DFT results

Al2PSb (R3m), +1.2% biaxial strain in the (0001) plane; r2SCAN; average volume per atom 25.2 Å^3/atom
triclinic ordered In0.5Al0.25Ga0.25Se (P1, no. 1); r2SCAN; average volume per atom 27.5 Å^3/atom
monoclinic Sr5MgO6 (C2/m, no. 12), under biaxial strain of +1% in the (100) plane; r2SCAN; average volume per atom 16.1 Å^3/atom
trigonal Pd2In3 (P-3m1, no. 164), under biaxial strain of -0.8% in the (0001) plane; TM; average volume per atom 19.5 Å^3/atom
pyrochlore lutetium stannate; r2SCAN; average volume per atom 12.4 Å^3/atom
Ti2Ge (I4/mcm); PET-OMat-S (machine-learned potential); average volume per atom 16.4 Å^3/atom
tetragonal In4N2PAs (I-4, no. 82), under biaxial strain of +1.5% in the (001) plane; r2SCAN; average volume per atom 20.8 Å^3/atom
tetragonal Rb2NbO3F (I4mm, no. 107); SevenNet-0 (machine-learned potential); average volume per atom 17.3 Å^3/atom